DFT results

BaCaCdSb2 (space group Cmc21), (100) surface, 9.4 Å film
functional: WC
E_vac − E_CBM: 2.6 eV

Y2GaSi2(100) surface (space group No. 71), 8.0 Å thick film
functional: r²SCAN+D3(BJ)
surface formation energy: 1.6 J/m^2

HfSTe (space group P2/m), sheet, 2 layers
functional: DFT-LDA
E_vac − E_F: 5.3 eV

AuCu5 (space group Cmmm), (100) surface, 3.7 Å film
functional: r2SCAN meta-GGA
surface formation energy: 1.6 J/m^2

Fe14CoNi (space group No. 139)
functional: DFT (PBEsol)
mean atomic volume: 11 Å^3/atom

Cr2Rh3Pt4 (space group No. 12)
functional: r2SCAN meta-GGA
remark: not the ground state; doubtful
near-Fermi-level density of states (DOS, window half-width ≈ 0.2 eV): 0.987 states/eV per atom
spin polarization near the Fermi level: 35.00 %
max. atomic spin moment m_s: 3.072 Bohr magnetons

Zr2Pt2GaSb(110) surface (space group No. 122), 4.4 Å thick film
functional: DFT (PBEsol)
E_vac − E_F: 4.0 eV

SrMgAg5 (space group No. 119)
functional: r²SCAN+SOC
near-Fermi-level density of states (DOS, window half-width ≈ 0.2 eV): 0.369 states/eV per atom